Computed values

Ag6GaSn (Pmm2), -1.5% biaxial strain in the (001) plane
functional: DFT (LDA)
density of states within about 0.2 eV of the Fermi level: 0.253 states/eV per atom

ordered Zr0.5Ti0.5O2 (I-4m2), +3% [001] uniaxial strain
functional: CHGNet 0.3.0 (machine-learned potential)
energy relative to the unstrained cell: 2.937 meV/atom
uniaxial stress, positive in tension: 2.640 GPa

Ni4HgCdO8 (I-4m2)
functional: PET-OMat-S (machine-learned potential)
volume: 11.7 Å³/atom

Sb2SSeI2, 2D sheet, under an in-plane biaxial strain of +1.5%
functional: r2SCAN+D3(BJ)
mean electron mass: 0.46 m_e

GeSiN2O (P21), +0.75% biaxial strain in the (100) plane
functional: DFT-PBE
lattice constant a: 5.396 Å
lattice constant b: 5.063 Å
lattice constant c: 5.467 Å
density: 3.606 g/cm³
mean distance to the nearest neighbour: 1.709 Å
shortest distance from Ge to its first shell of neighbours: 1.779 Å

CdMn5Se (P4/mmm), biaxially strained by +1.6% in the (001) plane
functional: DFT-PBEsol
volume: 14.4 Å³/atom

TiHfGeSi3 (C2), +1% [100] uniaxial strain
functional: PET-OMAD-S (machine-learned potential)
volume: 15.4 Å³/atom

θ-Al2O3 (C2/m), +0.5% uniaxial strain along [010]
functional: DFT-PBEsol
calculated band gap: 4.30 eV
measured: unstrained Al2O3 (θ, C2/m): band gap = 7.4 eV